Calculated properties

SrYb4O5 in No. 166 was studied in r²SCAN, where its density equals 10.05 g/cm3, its ΔE vs. competing phases equals 15 meV/atom and its cohesive energy E_c equals 5.53 eV per atom.
Cr7V5O24 in No. 1 was studied in r²SCAN+U, where its density equals 4.72 g/cm3.
Within r²SCAN+rVV10, NaBa2GdTe4 in No. 122 is found to have a density of 4.81 g/cm3, a ΔE vs. competing phases of 224 meV/atom and a cohesive energy E_c of 4.09 eV per atom.
AuSbCl7 in No. 5 was studied in r²SCAN+D4, where its density equals 3.55 g/cm3 and its ΔE vs. competing phases equals 14 meV/atom.
Within r²SCAN, Bi2Fe2Al2O9 in No. 55 is found to have a density of 6.22 g/cm3, a ΔE vs. competing phases of 32 meV/atom and a cohesive energy E_c of 5.19 eV per atom.
K3As11 in R3 was studied in r²SCAN+rVV10, where its density equals 3.56 g/cm3, its ΔE vs. competing phases equals 81 meV/atom and its cohesive energy E_c equals 2.85 eV per atom.
Ta2Cu3Ga in No. 194 was studied in PBE, where its density equals 12.11 g/cm3, its ΔE vs. competing phases equals 63 meV/atom, its cohesive energy E_c equals 4.96 eV per atom and its N(E_F) equals 1.09 per eV per atom.
Within r²SCAN, YRhSi in Pnma is found to have a density of 6.77 g/cm3, a ΔE vs. competing phases of -8 meV/atom, a cohesive energy E_c of 5.85 eV per atom and a N(E_F) of 0.42 per eV per atom.